{"compound": "W2VNb", "space_group": "#123", "method": "GGA-PBEsol", "elastic-constant Debye temperature TD [K]": 314.2}
{"compound": "RhMoTa6", "space_group": "#65", "method": "GGA-PBEsol", "elastic-constant Debye temperature TD [K]": 293.9}
{"compound": "InGa2SbAs2", "space_group": "Imm2", "method": "PET-OMAD-S (machine-learned potential)", "elastic-constant Debye temperature TD [K]": 242.7}
{"compound": "W2Ta2CN3", "space_group": "#25", "method": "GGA-PBEsol", "elastic-constant Debye temperature TD [K]": 578.0}
{"compound": "Zn2MgS2Se", "space_group": "#119", "method": "GGA-PBEsol", "elastic-constant Debye temperature TD [K]": 310.6}
{"compound": "Ni5Ti", "space_group": "#65", "method": "SOGGA", "elastic-constant Debye temperature TD [K]": 503.5}
{"compound": "GaCoIrSc", "space_group": "#216", "method": "GGA-PBEsol", "elastic-constant Debye temperature TD [K]": 390.7}
{"compound": "Ru2Nb", "space_group": "#139", "method": "GGA-PBEsol", "elastic-constant Debye temperature TD [K]": 355.8}
{"compound": "ordered AlP0.4As0.6", "space_group": "#5", "method": "SevenNet-0 (machine-learned potential)", "elastic-constant Debye temperature TD [K]": 404.6}
{"compound": "Pt2TaSe5Te", "space_group": "#8", "method": "rVV10", "elastic-constant Debye temperature TD [K]": 190.7}
{"compound": "Y2LaCs3S6", "space_group": "#8", "method": "GGA-PBEsol", "elastic-constant Debye temperature TD [K]": 245.2}
{"compound": "Zr2NbCo2", "space_group": "Immm", "method": "GGA-PBEsol", "elastic-constant Debye temperature TD [K]": 313.0}
{"compound": "Al2Sr2O5", "space_group": "#12", "method": "GGA-PBEsol", "elastic-constant Debye temperature TD [K]": 548.4}
{"compound": "AlGaNiPd", "space_group": "#99", "method": "GGA-PBEsol", "elastic-constant Debye temperature TD [K]": 357.5}
{"compound": "AlCoIrTi", "space_group": "#216", "method": "GGA-PBEsol", "elastic-constant Debye temperature TD [K]": 431.4}
{"compound": "ScPdAs", "space_group": "Pnma", "method": "GGA-PBEsol", "elastic-constant Debye temperature TD [K]": 382.9}
{"compound": "CdZrZn2", "space_group": "P4/mmm", "method": "GGA-PBEsol", "elastic-constant Debye temperature TD [K]": 287.3}
{"compound": "In2GeF4", "space_group": "#139", "method": "r2SCAN+rVV10", "elastic-constant Debye temperature TD [K]": 243.7}
{"compound": "ordered Cd0.75Mg0.25S0.75Te0.25", "space_group": "#160", "method": "GGA-PBEsol", "elastic-constant Debye temperature TD [K]": 209.7}
{"compound": "TiHf2SiC4", "space_group": "#156", "method": "GGA-PBEsol", "elastic-constant Debye temperature TD [K]": 352.0}
{"compound": "InAuNiPd", "space_group": "#47", "method": "GGA-PBEsol", "elastic-constant Debye temperature TD [K]": 299.2}
{"compound": "WZr3C4", "space_group": "Amm2", "method": "GGA-PBEsol", "elastic-constant Debye temperature TD [K]": 376.4}
{"compound": "PbSn5S2Se4", "space_group": "#12", "method": "GGA-PBEsol", "elastic-constant Debye temperature TD [K]": 247.1}
{"compound": "InOsO4", "space_group": "#14", "method": "MACE-MPA-0 (machine-learned potential)", "elastic-constant Debye temperature TD [K]": 407.6}
{"compound": "Y2Ba2O5", "space_group": "#46", "method": "MACE-MPA-0 (machine-learned potential)", "elastic-constant Debye temperature TD [K]": 337.2}
{"compound": "CaY2F8", "space_group": "C2/m", "method": "GGA-PBEsol", "elastic-constant Debye temperature TD [K]": 363.4}
{"compound": "BiLaO2S", "space_group": "#11", "method": "MACE-MPA-0 (machine-learned potential)", "elastic-constant Debye temperature TD [K]": 218.9}
{"compound": "Hf4TiTaSi4", "space_group": "#83", "method": "GGA-PBEsol", "elastic-constant Debye temperature TD [K]": 422.6}
{"compound": "Y2SiTe", "space_group": "#123", "method": "DFT-LDA", "elastic-constant Debye temperature TD [K]": 306.4}
{"compound": "alpha-GaN", "method": "r2SCAN meta-GGA", "elastic-constant Debye temperature TD [K]": 631.1, "expt.": "Debye temperature = 600 K (wurtzite)"}
{"compound": "Lu2C3N6", "space_group": "C2/m", "method": "GGA-PBEsol", "elastic-constant Debye temperature TD [K]": 427.6}
{"compound": "La2Gd2O3N", "space_group": "#6", "method": "SevenNet-l3i5 (machine-learned potential)", "elastic-constant Debye temperature TD [K]": 336.8}